Within HSE06@PBE, the (11-20) surface of CdZn2Se3 (P3m1) (6.1 Å film) is found to have a computed smallest direct gap of 2.767 eV.
A two-dimensional (2D) nanosheet of ordered MoS1.5Se0.5 (Pm) (1L) was studied in rev-vdW-DF2, where its computed smallest direct gap equals 1.668 eV.
A two-dimensional (2D) nanosheet of antimony trisulfide (Sb2S3) (C2/m) (layer count 2) was studied in HSE06@PBE, where its computed smallest direct gap equals 1.682 eV. Measurements on bulk Sb2S3 (Pnma) find a smallest direct gap of 1.72 eV (single crystal, optical absorption).
A two-dimensional (2D) nanosheet of silver nitrite (AgNO2) (Imm2) (layer count 2) was studied in HSE06@PBE, where its computed smallest direct gap equals 3.288 eV.